DFT results

compound; symmetry; system; functional; remark; result
a-In–Ga–Zn–O with cation ratio In:Ga:Zn = 1:3:6; -; "Zn atom (bonded to 5 O; 3.50 Å from the defect) at an O vacancy with one H 2.9 Å away (charge -1; as H on metal; the missing O was bonded to 1 Ga and 2 Zn; the metals nearest to the vacant site are Ga at 1.5 Å, Zn at 1.7 Å, Zn at 1.8 Å, Zn at 2.7 Å and Ga at 3.3 Å)"; HSE06 on r2SCAN geometries; "such values missed their lab check; a learned potential made the glass; metals trap two of the electrons, and in HSE06 such forms are almost never as stable as charge +1; the sign means little, as η is near 1"; electric quadrupole interaction constant C_Q(⁶⁷Zn) 13.8 MHz
zinc-blende AlAs; F-43m; Be–vacancy defect pair (Be_{Al}–V_{As}), charge +2, atom: As with 1 Be at 2.21 Å and 3 Al at 2.45 to 2.48 Å, 2.2 Å from the defect; HSE06 ΔSCF on r2SCAN geometries; "such values missed their lab check; one k-point can split like atoms by about 0.3 eV"; As 3d core-electron binding energy shift (ΔCEBE) relative to the pristine lattice 0.40 eV
NiSi(010) (clean surface, Pnma indexing, b = shortest axis); -; "C atom (bonded to 3 H and N; one of 6 alike) of intact adsorbed ZrCp(NMe2)3, surface concentration Γ = 0.44 nm⁻²"; r2SCAN ΔSCF on r2SCAN+rVV10 geometries; "not checked against measurements; the thin slab distorts; the surface is metastable, as it has a lower form; partly dissociated, with a bond stretched by over 18%; a charge-transfer final state, so the main line may lie higher"; "C 1s XPS chemical shift vs. C bonded to 3 H and N in gas-phase CpZr[N(CH3)2]3 (adsorbate-free surface work function added) 0.00 eV; final-state (screening) part of the C 1s shift (relative to C bonded to 3 H and N in gaseous ZrCp(NMe2)3, after adding the adsorbate-free surface's work function) -1.48 eV"
pristine GaN(10-10); -; C atom (bonded to H and 2 O, and to N of the surface) of intact adsorbed HCOOH, surface concentration Γ = 1.01 nm⁻²; r2SCAN on r2SCAN+rVV10 geometries; at best metastable, as a reacted form is lower; "atoms-in-molecules (AIM) charge on C in the ground state 1.41 e; net Bader charge of the core-ionized carbon atom, core-hole charge included 0.26 e; change in adsorbate Bader electron population from the ground state to the core-hole state (overestimates electron transfer) 0.68"